First-principles data

Within EAM (force field), Ni2Cu3Ag4 (#12) is found to have a bulk modulus of 114 GPa.
Au4PtY5 (#123) was studied in PET-OMat-S (machine-learned potential), where its energy of formation equals -0.95 eV per atom.
Within HSE03, Au3AgPd20 (#139) is found to have a calculated band gap of 0.00 eV.
Within r²SCAN, Pd2CuIn (P4/mmm) is found to have a density of states within about 0.4 eV of the Fermi level of 0.237 states/eV per atom.
Within SCAN+rVV10, the point defect Ge_In (site 1 of 2) in In3PdPt12 (#123) (1 in 6) is found to have a density of states within about 0.4 eV of the Fermi level of 0.785 states/eV per atom.
Within AM05, Ca3Y3P3Te2S (Cm) (remark: doubtful: it includes the strain energy of another functional's geometry) is found to have an energy of mixing from CaYPTe and CaYPS in the R3m structure of 23.09 meV/atom.
CsRb3Se12 (P1) was studied in r²SCAN, where its energy of formation equals -0.62 eV per atom.
Within HSE, the point defect Sb_Sn in ordered Sn0.25Ge0.25Si0.5O2 (#10) (1 in 4) is found to have a calculated widest gap near the Fermi level of 3.416 eV and a calculated gap between filled and empty levels of 0.000 eV.
Ba substituting for Cs in CsTe (Pbam) (12.5% Ba) was studied in r²SCAN, where its lattice constant a equals 6.245 Å, its lattice constant b equals 11.72 Å, its lattice constant c equals 4.936 Å, its mean distance from the doped site to its 11 nearest neighbours equals 3.953 Å and its change in volume per atom equals -1.942 %.
Au2VNb2 (#139) was studied in r²SCAN, where its lattice constant a equals 3.306 Å, its lattice constant c equals 15.36 Å, its density equals 12.48 g/cm³, its mean distance to the nearest neighbour equals 2.778 Å and its shortest distance between two atoms equals 2.754 Å.
Within r²SCAN, the point defect Sb_P in Cu2AgPS4 (#31) (1 in 4) is found to have a substitution energy of 0.85 eV.
The point defect V_W[0] (next to 4 S and 2 Te) in a sheet of W2NbS5Te (27-atom cell, from the pure elements) was studied in HSE (remark: doubtful: it includes the strain energy of another functional's geometry), where its defect formation energy equals 5.07 eV.